Computed values

* ThZn₄Ga₃ (space group P4/mmm, no. 123): r²SCAN resistivity × MFP, worst axis 33.7 ×10⁻¹⁶ Ω m²
* YTi₂Ru₃ (space group P4/mmm, no. 123): r²SCAN resistivity × MFP, worst axis 16.2 ×10⁻¹⁶ Ω m²
* La₆Ge₂SbSe₃ (space group C2/m, no. 12): r²SCAN+rVV10 resistivity × MFP, worst axis 53.5 ×10⁻¹⁶ Ω m²
* Sr2Ga3Al4Sn (space group P-4m2): r²SCAN resistivity × MFP, worst axis 107 ×10⁻¹⁶ Ω m²
* Ti₄CrZn₃ (space group P4/mmm, no. 123): r²SCAN resistivity × MFP, worst axis 231 ×10⁻¹⁶ Ω m²
* Sc₂VC₃ (space group Pbam, no. 55): r²SCAN resistivity × MFP, worst axis 36.3 ×10⁻¹⁶ Ω m²
* Fe2Ir3 (space group R-3m): r²SCAN resistivity × MFP, worst axis 17.9 ×10⁻¹⁶ Ω m²
* MgAg2Ga4 (space group Imm2): r²SCAN resistivity × MFP, worst axis 12.1 ×10⁻¹⁶ Ω m²